DFT results

formula; symmetry; system; method; remark; result; experiment
wurtzite AlN; P63mc; -1% uniaxial strain along [0001]; mBJ; -; electron effective mass 0.34 mₑ; -
ordered Hf0.25Zr0.75O2; C222; +1.5% biaxial strain in the (100) plane; HSE06@PBE; -; calculated smallest direct gap 6.165 eV; -
anhydrite (CaSO4); Cmcm; -; DFT-PBEsol; -; "lowest zone-center optical phonon frequency (negative if imaginary) 57.57 cm-1; mean electronic dielectric constant ε∞ 2.743; orientationally averaged refractive index in the long-wavelength limit 1.656"; electronic permittivity 2.5 (anhydrite, polycrystal, at optical frequencies), refractive index 1.575 (anhydrite)
elpasolite (AlNaK2F6); -; +1% biaxial strain in the (111) plane; DFT-r2SCAN; -; static dielectric constant κ 6.3; -
Bi2S3; -; two-dimensional crystal; DFT-HSE06; -; calculated Eg 1.73 eV; -
Fe4ScLa; F-43m; +3% uniaxial strain along [001], other dimensions held; DFT-PBEsol; -; net magnetic moment μ 1.19 μB per atom; -
ordered WSe0.5Te1.5; P3m1; -; HSE03; -; calculated Eg 0.66 eV; -
Zr3Si3N8; R3; -; HSE06@PBE; -; calculated smallest direct gap 3.868 eV; -
HfO2; Pca21; -; DFT (LDA); -; energy relative to the fluorite phase -39.12 meV/atom; -
MoW2Ta; P2/m; +2.25% biaxial strain in the (001) plane; DFT-PBEsol; -; "distance from Mo to its farthest first-shell neighbor 2.819 angstrom; out-of-plane strain normal to (001) -1.854 %"; -
BaMnZn2; P4/mmm; spins ferromagnetic; WC; -; calculated Eg 0.00 eV; -
CdPTe3; C2/m; -; PET-OMAD-S+D3(BJ) (machine-learned potential); without LO-TO splitting; highest-frequency Γ mode without LO–TO splitting 399 cm-1; -
GaB7N8; Imm2; at 1.5 GPa; r2SCAN+D3(BJ); -; mean atomic volume 9.4 Å³ per atom; -
Hf2ZnMgO6; R3; -; HSE06@PBE; -; calculated smallest direct gap 6.411 eV; -
Hg2Cd2S3Se; P3m1; +2% biaxial strain in the (10-10) plane, other dimensions held; DFT-PBE; -; lowest zone-center optical phonon frequency (negative if imaginary) 24.71 cm-1; -
NbFeBa2O6; P4/mmm; -0.8% biaxial strain in the (110) plane; DFT-PBEsol; -; "density of states N(E) averaged over approximately EF ± 0.2 eV 0.260 states/eV per atom; spin polarization ratio near the Fermi energy -40.35 %; max. atomic spin moment ms 3.245 μ_B; energy difference ΔE with respect to the unstrained lattice 1.553 meV/atom; mean in-plane normal stress in the tension-positive convention -2.146 GPa"; -